Calculated properties

At the r²SCAN level, Lu17PdAl6O36 (P1) (remark: the magnetic order is undecided) shows a magnetic moment per atom of 0.02 Bohr magnetons per atom.
According to r2SCANh, PbMg7Zn4O12 (P3m1, no. 156) has a magnetic moment per atom of 0.00 Bohr magnetons per atom.
At the r2SCANh level, Ba3PbSn12O16 (P-6, no. 174) shows a magnetic moment per atom of 0.00 Bohr magnetons per atom.
According to r2SCAN+rVV10, AgCdGaS3 (Cm, no. 8) has a magnetic moment per atom of 0.00 Bohr magnetons per atom.